Calculated properties

cobalt monosilicide in P213, No. 198, one H atom captured by the Si monovacancy, H next to 3 Co by r2SCAN (remark: rough, from a coarse k-mesh) → V_rel -1.3 Å³
gaseous Ga(MeCp)Me2, name: dimethyl(methylcyclopentadienyl)gallium by binary-encounter-Bethe (BEB) theory on G0W0 levels//ωB97X-D3(BJ) (remark: not checked against measurements) → position of the maximum in the electron ionisation cross-section 71 eV
amorphous In-Ga-Zn-O (In:Ga:Zn = 3:2:1), O atom (neighbours Ga at 1.88 Å (which has 4 O), In at 2.14 Å (6 O), In at 2.23 Å (5 O), Ga at 2.24 Å (5 O)), defect-free, quenched sample 2, 1 eV broadening, energy scale calibrated to ZnO's measured peak by r2SCAN with half a core hole (remark: such values missed their lab check; a learned potential made the glass) → oxygen K-edge photoabsorption onset (defined by σ reaching 0.25 Mb) 532.36 eV, O K-edge XAS centroid (528–548 eV) 539.09 eV, location of the 1st of 3 maxima in the O K-edge absorption cross-section 534.1 eV, energy position of oxygen K-edge XANES peak 2 of 3 539.5 eV, energy of the 3rd of 3 peaks in the O K-edge XAS spectrum 545.8 eV
tungsten carbide in P-6m2, No. 187, migration of the B interstitial, on the way B takes a site of C and pushes that atom out, in the fastest direction, within the (001) plane by r2SCAN+rVV10 + harmonic transition-state theory on rescaled r2SCAN geometries and vibrations (remark: not checked against measurements; a lower path may have been missed) → log₁₀ D (D in m²/s) at 100 °C -67.5, log₁₀ D (D in m²/s) at 400 °C -40.1, log₁₀ D (D in m²/s) at 800 °C -27.4, effective activation energy of diffusivity, −kB d(ln D)/d(1/T), at 400 °C 4.56 eV, log10 D0 (D0 in m²/s, T = 400 °C) -6.0
inward N diffusion at W(110), the most weakly bound atom of an adsorbed layer of 10.5 N atoms/nm² (6 per cell), with the others left on the surface, from its most stable site up to 2.15 Å deep to that 2.15 to 4.3 Å deep by rev-vdW-DF2 (remark: not checked against measurements) → overall barrier height excluding zero-point energy 2.09 eV, change in the energy barrier on including zero-point energy -0.02 eV, attempt frequency at 300 °C 7.3e+12 s⁻¹
ZrSiO4 in I41/amd, B on Zr's site by r2SCAN → r_min(B–O), charge state q = +3 1.38 Å, B off-site displacement, q = +3 1.44 Å, r_min(B–O), charge state q = +2 1.38 Å, B off-site displacement, q = +2 1.46 Å, r_min(B–O), charge state q = 0 1.38 Å, B off-site displacement, q = 0 1.45 Å
amorphous In-Ga-Zn-O (In:Ga:Zn = 1:1:2), Ga atom (bonded to 4 O; 2.61 Å from the defect) at interstitial H (charge +1; as a hydroxyl; nearest metals Zn at 2.4 Å, Zn at 2.6 Å, Ga at 2.6 Å, In at 2.8 Å and Ga at 2.8 Å) by LAK on r2SCAN geometries (remark: such values missed their lab check; a learned potential made the glass) → ⁷¹Ga C_Q -16.7 MHz
fluorinated anatase TiO2(101), with 5.2 terminal F and 5.2 bridging F per nm², after adsorbing 1.7 HF per nm², 1.16 nm² cell by HSE06//r2SCAN+rVV10 (remark: a rebuilt layer, which a real surface needn't reach) → vacuum level shift relative to the unmodified surface, referenced to the electrostatic potential deep in the slab -0.90 eV
indium phosphide, Cr incorporated on the In sublattice (Cr_In), net spin 3 μB at charge 0 and 4 μB at charge -1 by HSE06 (remark: such values missed their lab check) → Franck–Condon shift dFC in charge state 0, from the geometry of charge state -1 0.20 eV, Huang–Rhys S of the final charge state 0 after a vertical transition at the geometry of charge state -1 12, ħω_eff, charge state q = 0, along the 0/-1 configuration coordinate 14 meV, Franck–Condon shift dFC in charge state -1, from the geometry of charge state 0 0.19 eV, Huang–Rhys S of the final charge state -1 after a vertical transition at the geometry of charge state 0 12, ħω_eff, charge state q = -1, along the 0/-1 configuration coordinate 15 meV
CH3 adsorbed on Mo(321) in the presence of 1.2 preadsorbed ethylbenzene molecules per nm², 1.67 nm² cell, PhEt: ethylbenzene by r2SCAN+rVV10//rev-vdW-DF2 (remark: the same calculation in rev-vdW-DF2 missed its lab check on clean surfaces; the clean surface's cell may differ in width) → coverage-induced change in adsorption energy from the clean surface (positive if weaker) 0.03 eV
rutile tin dioxide, Ta-Zn pair (Ta_Sn–Zn_Sn), charge +1, spin 1, about C1 symmetry, nucleus: O with 2 Sn at 2.19 to 2.21 Å and 1 Zn at 2.22 Å, 2.88 Å from the atom with the most spin by HSE06 → ¹⁷O HFC principal value Aii (lowest in magnitude) 40.5 MHz, ¹⁷O HFC principal value Aii (second largest in magnitude) 42.3 MHz, ¹⁷O principal hyperfine coupling constant (largest in magnitude) -159 MHz, core spin-polarisation contribution to A_iso(¹⁷O) 58.4 MHz
α-cristobalite SiO2(101) with 4.9 single silanols per nm², band of the C-C stretch of CH2 bonded to two C (mixed with the bend of CH bonded to two C and Ir; the 4th highest in wavenumber of 4 such; one mode per cell) at the reacting site after the step O-H* + Ir(EtCp)(cod) → O-Ir(cod)* + EtCpH (cod = 1,5-cyclooctadiene), 1.6 nm² cell by r2SCAN+rVV10 (remark: not checked against measurements; the product may have lower forms) → infrared intensity I⊥ (per cell, field perpendicular to the surface plane) 1.3 km/mol
monoclinic hafnia in P21/c, No. 14, La-Lu pair (La_Hf–Lu_Hf), charge -1, spin 1/2, about C1 symmetry by DD-PBE0 on HSE06 geometries (remark: this charge is never the stable one) → sum of Hf atomic spin populations -0.01 electrons, sum of La atomic spin populations 0.03 electrons, sum of Lu atomic spin populations 0.00 electrons, sum of O atomic spin populations 0.99 electrons
thermal atomic layer deposition of NiAl from Ni(CH2CHCH2)2, followed by AlCl3 and then H2, on the Al-terminated NiAl(100) surface, doses: 10 Pa for 2 s then 100 Pa for 10 s then 100 Pa for 10 s, with 5 s purges by a mean-field microkinetic model on r2SCAN+rVV10//rev-vdW-DF2 (worse than guessing on published processes) (remark: this model missed its lab check; growth from the precursor alone may be false; the model has no sink for the precursor's carbon, so any that stays limits growth; no growth of NiAl, with solid C favoured; that may be false, as this functional puts deposition too far uphill; not yet steady) → net Al growth per cycle at 300 °C 0.00 atoms/nm², net Ni growth per cycle at 300 °C 0.00 atoms/nm²
amorphous Ta2O5 with a surface OH density of 4.7 nm⁻², reaction O-AlMe2* + H2O → O-AlMe(OH)* + CH4 (co-reactant's ligand exchange; following O-H* + AlMe3 → O-AlMe2* + CH4; the grafted Al is bonded to one O and one OH of the surface), 1.27 nm² cell by rev-vdW-DF2//r2SCAN+rVV10 (remark: r2SCAN+rVV10 missed its lab check on barriers; a lower path may exist; one patch of a glass that a learned potential made) → energy barrier relative to the adsorbed reactants 0.99 eV, barrier height measured from the separated reactants 0.14 eV, activation energy of the back reaction from an intermediate 1.74 eV
gaseous CrF5, name: chromium pentafluoride by binary-encounter-Bethe (BEB) theory on G0W0 levels//ωB97X-D3(BJ) (remark: not checked against measurements) → total ionisation cross section σ_ion for 15 eV electrons 0.0222 Å², total ionisation cross section σ_ion for 20 eV electrons 1.11 Å², total ionisation cross section σ_ion for 30 eV electrons 3.86 Å², total ionisation cross section σ_ion for 50 eV electrons 6.91 Å², total ionisation cross section σ_ion for 70 eV electrons 8.31 Å², total ionisation cross section σ_ion for 100 eV electrons 9.07 Å²
gas-phase dissociation Sc(NH2)(OEt)2 → Sc(NH2)(OEt) + OEt by r2SCAN-D4//ωB97X-D3(BJ) (remark: not checked against measurements; a structure keeps a stray imaginary mode) → BDE at 0 K 4.80 eV
amorphous ternary oxide containing indium and gallium in a mole ratio of 2 to 1, O atom (bonded to 2 In and 1 Ga at 1.86 to 2.23 Å), defect-free, quenched sample 6 by LAK on r2SCAN geometries (remark: such values missed their lab check; a learned potential made the glass) → C_Q (e²qQ/h) of ¹⁷O 5.08 MHz
O vacancy near the Al2O3/4H-SiC(0001) interface, 5.4 Å into the amorphous Al2O3 from interface 1, the Si face, (0001), of 4H-SiC against Al2O3, total charge +1, reaction: H in the O vacancy → the vacancy + H on a nearby anion by r2SCAN + harmonic transition-state theory (remark: one path at one site in one model; only H's modes are counted; no tunnelling; not checked against measurements) → forward kinetic isotope effect, kH/kD, at 125 °C 1.7, forward kinetic isotope effect, kH/kD, at 400 °C 1.5
α-Al2O3 (0001) (hydroxylated, bridging OH: 15.3 nm⁻²), surface O atom (bonded to 2 Al, and to Al of the adsorbate; level with the adsorbate-free surface's top heavy atom; one of 2 alike) beside the adsorbed product of the step (O)2AlCl* + H2O → (O)2Al(OH)* + HCl (earlier: AlCl3 monomer binds at O-H and loses Cl as HCl, then the grafted group loses Cl as HCl to another O-H), coverage 0.73 per nm² by r2SCAN+rVV10 (remark: the product may have lower forms) → shortest O–Al bond length 1.79 Å, longest O–Al bond 1.88 Å, r(O_surf–Al_ads) 1.73 Å
HfZrO4 in Pc, Sr on Hf's site next to Sr on Hf's site, polar orthorhombic phase, Hf and Zr in alternate (001) planes, charge -2, atom: Sr with 8 O at 2.34 to 3.07 Å, part of the defect by HSE06 ΔSCF on r2SCAN geometries (remark: such values missed their lab check, which had only other elements) → Sr 3d core-level shift with respect to Sr_Hf in the -2 charge state 1.08 eV
baddeleyite (zirconium dioxide), C-Ga pair (C_O–Ga_Zr), charge +1, at a 3-fold site of O, C1 symmetry, local vibrational mode: the highest of 2 by r2SCAN (remark: the structure may be metastable in r2SCAN) → proportion of the vibrational mode's kinetic energy localised on the carbon of the defect 0.68, fractional contribution to the mode's kinetic energy from the larger contributor of 2 oxygen atoms 1.43 Å from the defect's carbon 0.16, fraction of the mode's kinetic energy on an O atom 1.43 Å from the defect's C (smaller fraction of 2 such atoms) 0.13
Ru(0001), with a quarter layer of O in hcp hollows (2×2), C atom (bonded to 3 H and C; one of 2 alike) of intact adsorbed SiH3(NEt2), coverage 0.99 per nm² by r2SCAN+rVV10 (remark: at best metastable, as a reacted form is lower) → C–H bond length 1.09 Å, C-C bond distance 1.53 Å, Δz above the uppermost heavy atom of the adsorbate-free surface 2.9 Å
La-doped polar orthorhombic Hf0.5Zr0.5O2 (Pca2₁) with La on 12.5% of cation sites and charge-compensating vacancies on 3.12% of O sites, (001) film at 0% biaxial strain, one quasi-random Hf14Zr14La4O62 cell, lowest unconstrained path found for polarization reversal in 32 formula units by r2SCAN+rVV10 (remark: not checked against measurements; the saddle is unconfirmed) → ferroelectric switching barrier 69.1 meV per formula unit
gaseous AlCl3, name: aluminium trichloride by binary-encounter-Bethe (BEB) theory on G0W0 levels//ωB97X-D3(BJ) (remark: this method missed its lab check) → peak value of the total electron ionisation cross-section Q_ion 12.3 Å²
wet-etch step in which HF, with H3O⁺ present, breaks the Si-Si bond of Si(OH)F-Si on an edge of a ten-atom silicon cluster terminated by H (cluster model of the (100) Si face), in aqueous solution, 3 further explicit waters, etchant at 1 mol/L, its parts already together, associative path by B3LYP-D4/C-PCM (remark: this method missed its lab check) → ΔG at 25 °C from the lower to the upper of the two points defining the ωB97M-V barrier 111.6 kJ/mol
zircon-type hafnium silicate, vanadium incorporated on the Hf sublattice, charge -1, spin 1, about Cs symmetry, nucleus: O with 1 Si at 1.62 Å, 1 V at 2.01 Å and 1 Hf at 2.20 Å, 2.01 Å from the atom with the most spin by DD-PBE0 on HSE06 geometries → ¹⁷O isotropic hyperfine coupling constant 5.51 MHz, uniaxial hyperfine constant b of the oxygen-17 nucleus (A∥ = a + 2b) -0.83 MHz, CQ(¹⁷O) 3.13 MHz, net spin within the atom's Voronoi cell 0.026 electrons
SiOCN (amorphous, 11 at% H, model formula Si40O40N18C10H14), reaction Si-N + HBr → Si-Br + H-N of one molecule with one Si-N bond, at one 1.73 Å bond picked as typical, with the attacked Si bonded to 3 O and 1 N, and the leaving N to 3 Si at angles of 115° and 122° to the bond by r2SCAN on r2SCAN+rVV10 geometries (remark: the same calculation in r2SCAN+rVV10 missed its lab check on reaction energies; the glass is a bond-switching model) → reaction energy ΔE referenced to the isolated molecule and the bare glass, negative if favorable 0.90 eV
C on O's site with added F near the interface of amorphous HfO2 on amorphous InGaZnO4, 6.1 Å into the amorphous InGaZnO4 from interface 1 by HSE06 (remark: one site in one model; shallow levels aren't counted; includes a wider rearrangement of the stack) → q for E_VBM ≤ EF ≤ E_CBM in a-InGaZnO4 5 e
W on Hf's site near the interface of amorphous HfO2 on monolayer WSe2, 3.4 Å into the amorphous HfO2 from interface 1, at a site bonded to 6 O, Fermi level at the VBM of monolayer WSe2, against bcc W and hcp Hf by HSE06+D3(BJ) (remark: one site in one model; a hybrid's energy for a metal is a doubtful reference; not checked against measurements) → E_form(q = +2) 4.28 eV, E_form(q = +1) 4.88 eV, E_form(q = 0) 6.14 eV, E_form(q = -1) 8.18 eV, E_form(q = -2) 10.79 eV
reaction (Cp)* → cyclo[CCHCHCHCH]* + H* on Si-terminated hexagonal MoSi2(10-11) by r2SCAN+rVV10//rev-vdW-DF2 (remark: the same calculation in rev-vdW-DF2 missed its lab check) → activation energy from the adsorbed reactant 1.24 eV
β-Si3N4(0001) with 6.0 OH and 6.0 NH per nm², gain peak (mostly the antisymmetric deformation of CH3 bonded to Si) in the infrared difference spectrum (after less before, reacting groups only, field normal to the surface, 20 cm-1 line width) of the step O-H* + SiMe3(NMe2) → O-SiMe3* + HNMe2, 1.5 nm² cell by r2SCAN+rVV10 (remark: not checked against measurements; the product may have lower forms) → IR intensity increase ΔI per cell, as one line of the same peak height 12 km/mol